DFT results

PBEsol on r²SCAN geometries predicts that solute K atoms in Ir (Fm-3m) (remark: the same calculation in r2SCAN missed its lab check on differences between solutes) has an equilibrium activation energy of diffusion by vacancies, from its most stable site of 3.82 eV. DFT-HSE06 gives a Cd(Si) center in β-Si3N4 (charge 0, spin 1, about Cs symmetry, nucleus: N with 2 Si at 1.73 Å and 1 Cd at 2.10 Å, with the most spin) a principal ¹⁴N hyperfine value (smallest in size) of -4.76 MHz, a principal ¹⁴N hyperfine value (middle in size) of -5.28 MHz, a principal ¹⁴N hyperfine value (largest in size) of 49.0 MHz and a core-polarization part of the isotropic ¹⁴N hyperfine coupling of -18.0 MHz. DFT-r2SCAN predicts that an N dangling bond (backed by two Si) with added H near the interface of Si3N4 on the polar faces of GaN (3.3 Å into the amorphous Si3N4 from interface 1, the Ga face, (0001), of GaN against Si3N4) (remark: one site in one model; the defect moves or rebonds away from this site; a lower structure may be missing; not checked against measurements) has a binding energy (positive if bound) relative to interstitial H 1.8 Å into the amorphous Si3N4 (Fermi level at mid-gap of GaN) of 0.62 eV and a binding energy (positive if bound) relative to interstitial H 1.8 Å into the amorphous Si3N4 (Fermi level at the CBM of GaN) of 0.62 eV. DD-r²SCAN gives the (Ge(Si)–F(O)) defect complex in alpha-quartz SiO2 (in its lowest form at each charge) (remark: not checked against measurements) a relaxation volume (charge +1, Fermi level at the valence band top) of -1.5 Å³, a relaxation volume (charge +1, Fermi level at the conduction band bottom) of 19.2 Å³, a slope of the formation energy with tensile biaxial strain in the (001) plane (charge +1, Fermi level at the valence band top) of 12 meV/%, a slope of the formation energy with tensile strain under uniaxial stress along [100] (charge +1, Fermi level at the valence band top, minimum over orientations) of -6 meV/% and a slope of the formation energy with tensile strain under uniaxial stress along [100] (charge +1, Fermi level at the valence band top, maximum over orientations) of 16 meV/%. PBEsol on HSE06 geometries gives the (Al(Si)–Al(Si)) defect complex in 4H-SiC (4H polytype, charge -1, spin 1/2, on the hexagonal site of Si and the hexagonal site of Si, about Cs symmetry, nucleus: Si with 4 C at 1.85 to 1.90 Å, 3.57 Å from the atom with the most spin, mean of 4 alike) a net spin on the atom (in its Voronoi cell) of 0.001 electrons. ωB97M-V/SMD//B3LYP-D4 gives the Si(OSiH3)(SiH3)2-H cluster (model of silicon's native oxide) with its Si-H bond oxidized by H2O2 and NH3 in aqueous solution (3 further explicit waters, etchant at 1 mol/L, its parts already together, multistep oxidation) (remark: this method missed its lab check) an electronic energy of the reactant complex relative to the separated reactants of -28.9 kJ/mol, an electronic energy of the first transition state relative to the separated reactants (Si-O forms and H transfer) of -18.2 kJ/mol, an electronic energy of the intermediate relative to the separated reactants (adduct) of -45.4 kJ/mol and an electronic energy of the product complex relative to the separated reactants of -482.7 kJ/mol. DFT-PBEsol predicts that the band of the antisymmetric C-H stretch of CH3 bonded to O (4 modes per cell) at the reacting site after the step O-H* + SiPh(OMe)3 → O-SiPh(OMe)2* + MeOH on hydroxyl-terminated α-Al2O3(0001) (15.3 μ-OH/nm²) (1.4 nm² cell) (remark: such values missed their lab check in r2SCAN+rVV10; the product may have lower forms) has a harmonic wavenumber (intensity-weighted mean) of 3000 cm-1. rev-vdW-DF2 predicts that the CF2O/Pt(111) adsorption system (remark: this method missed its lab check on binding energies) has a harmonic free energy of adsorption at 10 Pa (200 °C) of 0.87 eV, a harmonic free energy of adsorption at 10 Pa (300 °C) of 1.08 eV and a harmonic free energy of adsorption at 10 Pa (400 °C) of 1.28 eV. r²SCAN ΔSCF on r²SCAN+rVV10 geometries gives an In atom (in C5H8InO3; bonded to 3 O, and to 3 O of the surface) of the adsorbed product of the step O-In(acac)2* + H2O → O-In(OH)(acac)* + Hacac (earlier: In(acac)3 binds at O-H and loses acac as Hacac) on a-InGaZnO4 functionalized with OH at 6.9 groups/nm² (coverage 0.86 per nm²) (remark: its lab check passed, but had no case like this; one small patch, and a learned potential made the glass; the surface is metastable, as it has a lower form; the product may have lower forms) a core-level In 3d5/2 binding-energy shift (relative to the substrate's own line) of 0.21 eV, an initial-state part of the In 3d5/2 shift (relative to the substrate's own line) of -0.14 eV and a final-state (screening) part of the In 3d5/2 shift (relative to the substrate's own line) of 0.35 eV. DFT-r2SCAN gives a Zn atom (bonded to 4 O; 3.38 Å from the defect) at interstitial H (charge -1; as H on metal; nearest metals Zn at 1.7 Å, Ga at 1.7 Å, Ga at 2.7 Å, Zn at 2.8 Å and Zn at 3.1 Å) in Ga-Zn-O in the amorphous phase (Ga:Zn at. ratio 1:2) (remark: not checked against measurements; a learned potential made the glass; usually not the lowest form at this charge; without the cell's charged background, about 0.2 eV higher per unit of positive charge; with the core hole its sign may differ) an initial-state Zn 1s binding-energy shift (relative to its element's mean in the defect-free film) of -0.42 eV and an initial-state Zn 1s binding-energy shift (relative to the same atom without the defect) of 0.00 eV. transition-state theory on HSE06-D3(BJ)//r²SCAN+rVV10 predicts that the etch step (*Si)3Si• + PF5(g) → (*Si)3SiF + PF4(g) (the dangling bond taking F from PF5) on Si(111) with one F bonded to every outermost Si atom (1.15 nm² cell) (remark: this method missed its lab check on barriers; semilocal DFT tends to lower or remove radicals' barriers) has a log10 of the rate constant of crossing the barrier in s⁻¹ (from the adsorbed state, 25 °C) of -5.3 and a log10 of the rate constant of crossing the barrier in s⁻¹ (from the adsorbed state, 250 °C) of 2.1. HSE06-D3//r²SCAN+rVV10 predicts that clean anatase TiO2(001) with adsorbed CF2 (coverage 0.78 per nm², intact) (remark: not checked against measurements; the real surface's reconstruction is left out; the surface is metastable, as it has a lower form; at best metastable, as a reacted form is lower in r2SCAN+rVV10; a bond of the surface opens) has an adsorption energy (negative if bound) of -3.01 eV. HSE06 on r²SCAN geometries gives an O atom (bonded to 3 Ga; to 4 Ga without the defect; 1.80 Å from the defect) at an O vacancy (charge +2; the missing O was bonded to 4 Ga; nearest metals Ga at 2.0 Å, Ga at 2.1 Å, Ga at 2.5 Å, Ga at 2.7 Å and Ga at 3.1 Å) in amorphous Ga2O3 (remark: such values missed their lab check; a learned potential made the glass; the sign means little, as η is near 1) a quadrupole coupling C_Q of ¹⁷O of 3.75 MHz. rev-vdW-DF2 gives an ordered monolayer of the carboxylic acid C12H25NO2 (R-COOH → RCOO* + H*, R = 11-aminoundecyl, H* on a surface anion) on bare monoclinic WO3(001) (3.69 molecules per nm², 2 per cell) (remark: this kind of calculation missed its lab check; protons moved, so the layer isn't quite the equation's product) a monolayer thickness (from the uncoated surface's top atom to the molecules', not counting H) of 11.0 Å. harmonic transition-state theory on r²SCAN+rVV10//rev-vdW-DF2 predicts that the reaction AlH3(N(CH3)3)* → AlH3* + N(CH3)3* on Al-terminated γ-TiAl(110) precovered with 3.7 N(CH3)2 per nm² (1.37 nm² cell) (remark: the same calculation in rev-vdW-DF2 missed its lab check on clean surfaces' barriers; the barrier may be far too high, as the path may not begin at the reactant's lowest pose; the layer rearranges into a higher form than its reference, and a lower one may exist; the barrier may be far too high, as the top wasn't joined to the reactant; no saddle, as the path falls straight to the products; the slab's lower magnetic state isn't used; may be too fast, as any rise to the separated fragments isn't counted) has a log10 of the reaction probability per collision from the gas (300 °C, if the layer doesn't block it) of 0.0. r²SCAN+rVV10//rev-vdW-DF2 gives CH2CH2I adsorbed on the MeCp-precovered Ru(0001) surface (1.9 MeCp/nm²) (1.59 nm² cell) (remark: the same calculation in rev-vdW-DF2 missed its lab check on clean surfaces; an adsorbed state may be short-lived) a formation energy (against CH4(g), HI(g) and H2(g)) of 0.79 eV. PBEsol ΔSCF on r²SCAN+rVV10 geometries predicts that an O atom (bonded to H and C, and to Co of the surface) of intact adsorbed BuOH on pristine Co(0001) (coverage 1.19 per nm²) (remark: not checked against measurements) has a core-level O 1s binding-energy shift (relative to O bonded to H and C in gaseous BuOH, after adding the adsorbate-free surface's work function) of -0.57 eV. r²SCAN+rVV10 gives Al,Gd-codoped polar orthorhombic (Pca2_1) HfO2 with Al on 6.25% and Gd on 6.25% of the cation sites and compensating vacancies on 3.12% of the O sites (stress-free, one quasi-random Hf28Al2Gd2O62 cell) (remark: the polar phase is strongly distorted) a volume per cation site of 33.22 Å³ and a mean polar displacement of the anions from their fluorite sites of 0.149 Å. rev-vdW-DF2 gives a single Zn adatom on diamond(111) with one H on each top C atom (remark: the same calculation in r2SCAN+rVV10 missed its lab check on barriers; a barrier under about 0.01 eV isn't resolved) a hopping diffusion barrier in the easiest direction of 0.001 eV. PBEsol ΔSCF on r²SCAN+rVV10 geometries predicts that a B atom (in BCl2; bonded to 2 Cl, and to O of the surface) of reacted BCl3 (split into BCl2HO (with OH from the slab, with no bond to the surface) and Cl (on Ge)) on Ge(100)-(2×1):H,OH with one of each on every dimer and all OH along the same edge of the row (coverage 0.78 per nm²) (remark: not checked against measurements; other products may be lower; less sure, as electrons probably drifted into a level that the hole pulls down) has a core-level B 1s binding-energy shift (relative to B bonded to 3 Cl in gaseous BCl3) of -2.55 eV. PBEsol ΔSCF on r²SCAN+rVV10 geometries gives a surface Hf atom (bonded to 6 O, and to I of the adsorbate; 1.9 Å below the adsorbate-free surface's top heavy atom) beside intact adsorbed HI on hydroxyl-covered monoclinic HfO2(-111) with OH densities of 2.3 nm⁻² (terminal) and 2.3 nm⁻² (bridging) (coverage 0.76 per nm²) (remark: its lab check passed, but had no case like this; at best metastable, as a reacted form is lower; less sure for a transition metal in a compound) a core-level Hf 4f7/2 binding-energy shift (relative to the substrate's own line) of 0.14 eV. LAK on r²SCAN geometries gives an O atom (bonded to 3 In at 2.12 to 2.16 Å) in In2O3 in the amorphous phase (defect-free, quenched sample 7) (remark: such values missed their lab check; a learned potential made the glass) a quadrupole coupling C_Q of ¹⁷O of 3.40 MHz. r²SCAN on r²SCAN+rVV10 geometries predicts that a Ta atom (in Cl4Ta; bonded to 4 Cl, and to O of the surface) of the adsorbed product of the step O-H* + TaCl5 → O-TaCl4* + HCl on amorphous Ta2O5 with 4.7 OH per nm² (coverage 0.79 per nm²) (remark: one small patch, and a learned potential made the glass; the surface is metastable, as it has a lower form; the product may have lower forms) has a Bader charge of Ta (ground state) of 2.58 e, a Bader charge of Ta (with the core hole, counting its charge) of 2.34 e and an adsorbate's gain of Bader electrons with the core hole (which overstates the charge transfer) of 0.36. r²SCAN on r²SCAN+rVV10 geometries gives MoTe2 (2H polytype, P63/mmc) containing 2.6×10²⁰ Re atoms per cm³ on 2% of its Mo lattice sites (bulk layered crystal, periodic array of neutral dopants, at the undoped r2SCAN+rVV10 lattice, site symmetry mm2, no spin-orbit coupling) (remark: not checked against measurements; another form is close in energy, and other methods may prefer it) a shift of the valence band edge on doping (aligned at the host's cores) of -0.011 eV, a spectral weight kept by the valence band edge of 99 %, a share of the valence band edge on Re of 1.6 %, a spin splitting of the valence band edge (minority minus majority) of 0.015 eV, a shift of the conduction band edge on doping (aligned at the host's cores) of -0.003 eV and a spectral weight kept by the conduction band edge of 94 %. harmonic transition-state theory on RPBE//rev-vdW-DF2 predicts that Mo(NH2)(PF3)5* dissociation to Mo(NH2)(PF3)4* + PF3* on β-Mo2N(001) (Mo/N termination) has a log10 of the forward rate constant in s⁻¹ (200 °C) of 0.0, a log10 of the forward rate constant in s⁻¹ (300 °C) of 2.2, a log10 of the forward rate constant in s⁻¹ (400 °C) of 3.7 and a log10 of the backward rate constant in s⁻¹ (300 °C, per site at unit coverages) of -7.0. DFT-r2SCAN gives the Ta site occupied by Si in a stack of amorphous Ta2O5 between two TiN(001) contacts with an extra 5.2 O per nm² (2.7 Å from the electrode's outer plane at interface 1, at a site bonded to 1 N + 6 O, 8.6×10¹³ per cm²) (remark: one site in one model) a number of Bader electrons that the electrode gains from the defect of -0.48, a length of the Si atom's shortest bond, to O of 1.650 Å and a Bader charge of the Si atom of 3.32 e. PBEsol on HSE06 geometries predicts that the (Y(Al)–Ti(Al)) defect complex in wurtzite AlN (P63mc) (charge 0, spin 1/2, about Cs symmetry, nucleus: Ti with 4 N at 1.96 to 2.05 Å, part of the defect and with the most spin) has a net spin on the atom (in its Voronoi cell) of 0.710 electrons. DFT-HSE06 gives FE-phase ZrO2 (Pca21) with [Al] = 6.25% of cation sites, compensating [V_O] = 1.56% of O sites and the dopants filling consecutive cation c-planes one by one (stress-free, Zr30Al2O63 cell, single domain, axis 1 the long one and 3 along the polarization as counted from fluorite) (remark: not checked against measurements) an elastic constant C11 of 287 GPa, an elastic constant C22 of 387 GPa, an elastic constant C33 of 385 GPa, an elastic constant C23 of 126 GPa, an elastic constant C13 of 79 GPa and an elastic constant C12 of 112 GPa. harmonic transition-state theory on r²SCAN+rVV10//rev-vdW-DF2 gives chlorine transfer to the surface (Al(CH3)2Cl* → Al(CH3)2* + Cl*) on θ-CuAl2(001) with Al termination and an initial I adatom density of 6.8 nm⁻² (1.46 nm² cell) (remark: the same calculation in rev-vdW-DF2 missed its lab check on clean surfaces' barriers; the saddle has no imaginary mode on a rigid slab; the surface itself rearranges; may be too fast, as any rise to the separated fragments isn't counted) a log10 of the forward rate constant in s⁻¹ (200 °C) of 2.7, a log10 of the forward rate constant in s⁻¹ (300 °C) of 4.2 and a log10 of the forward rate constant in s⁻¹ (400 °C) of 5.3. r²SCAN+rVV10 predicts that GaN(10-10) passivated by one NH2 on each outermost Ga and one H on each outermost N, with 4.1 HCl per nm² adsorbed (0.99 nm² cell) has a highest occupied level of the slab's upper half (relative to vacuum) of -7.40 eV and a lowest unoccupied level of the slab's upper half (relative to vacuum) of -4.89 eV. optB88-vdW//rev-vdW-DF2 gives Al(CH3)2 adsorbed on Al/Co-terminated CoAl(110) precovered with 6.6 CH3 per nm² (0.91 nm² cell) (remark: the same calculation in rev-vdW-DF2 missed its lab check on clean surfaces; the layer rearranges into a higher form than its reference, and a lower one may exist; an adsorbed state may be short-lived) a formation energy (against Al(s), CH4(g) and H2(g)) of 0.43 eV and a change in adsorption energy from the clean surface (positive if weaker) of 0.64 eV. PBEsol ΔSCF on r²SCAN+rVV10 geometries predicts that an N atom (in C4H12InN2; bonded to 2 C and In) of the adsorbed product of the step O-H* + In(NMe2)3 → O-In(NMe2)2* + HNMe2 on hydroxylated wurtzite ZnO(0001) (5.6 bridging OH/nm²) (coverage 0.92 per nm²) (remark: not checked against measurements; the slab has an unscreened polarization field; the product may have lower forms) has a core-level N 1s binding-energy shift (relative to N bonded to 2 C and In in gaseous In(NMe2)3) of -2.64 eV.